{"formula": "YSc₂B₆", "sg": "No. 191", "xc": "DFT (r2SCAN)", "real part ε_1 of the complex permittivity for 633 nm light": 7.2, "ε_2 at 633 nm": 8.3}
{"formula": "BaAu₁₂Ga₆", "sg": "No. 166", "xc": "DFT (r2SCAN)", "per-atom electron population of the occupied Ga(4p) states": 2.4, "DOS-weighted average of E − E_F over occupied Ga 4p states [eV]": -3.96}
{"formula": "Rh4Pt", "sg": "Immm", "xc": "DFT (r2SCAN)", "interband contribution to ε_2 at 0.5 eV": 110, "interband contribution to ε_2 at 0.75 eV": 69, "interband contribution to ε_2 at 1 eV": 59, "interband contribution to ε_2 at 1.25 eV": 49, "interband contribution to ε_2 at 1.5 eV": 42, "interband contribution to ε_2 at 2 eV": 27}
{"formula": "Rb₅LiNiSi₂O₈", "sg": "No. 15", "xc": "r2SCAN+U", "single-crystal elastic constant C46 [GPa]": -5.5}
{"formula": "TiNb₂Al₂", "sg": "No. 127", "xc": "DFT (r2SCAN)", "volume per atom [A^3/atom]": 17.0}
{"formula": "TaWIr2", "sg": "P4/mmm", "xc": "DFT (r2SCAN)", "product of resistivity and electron mean free path along the least favourable axis [×10⁻¹⁶ Ω m²]": 7.99}
{"formula": "Tl(NO₃)₂", "sg": "No. 1", "xc": "r2SCAN + spin-orbit coupling", "hole-band spin splitting [meV]": 1, "spin splitting of the conduction band [meV]": 0.00}
{"formula": "CoPt₃", "sg": "No. 65", "xc": "DFT (r2SCAN)", "average Bader volume per Co atom [Å3]": 10.3, "average Bader volume per Pt atom [Å3]": 16.0}
{"formula": "TlTaV₂O₈", "sg": "No. 62", "xc": "DFT (r2SCAN)", "per-atom electron population of the occupied V(3d) states": 2.9, "VBM-referenced center of mass of the occupied V 3d partial DOS [eV]": -3.03, "per-atom electron population of the occupied O(2p) states": 4.8, "VBM-referenced center of mass of the occupied O 2p partial DOS [eV]": -2.12}
{"formula": "Sr₃Al₂Ge₂", "sg": "No. 12", "xc": "DFT (r2SCAN)", "average Bader volume per Sr atom [Å3]": 21.7, "average Bader volume per Al atom [Å3]": 27.4, "average Bader volume per Ge atom [Å3]": 40.8}
{"formula": "Sr₂Ag₅In₅", "sg": "No. 47", "xc": "DFT (r2SCAN)", "reflectance dip wavelength [nm]": 690, "reflectance R(λ_dip) [%]": 61}
{"formula": "Fe2RuSi", "sg": "Pmmm", "case": "99Ru Mössbauer spectrum", "xc": "DFT (r2SCAN)", "δ_IS (Ru, rel. to Ru metal) [mm/s]": -0.24, "Ru Mössbauer quadrupole coupling constant e²qQ [mm/s]": -0.25, "Ru-site V_zz [×10²¹ V/m²]": -3.19, "η_Q(Ru)": 0.04}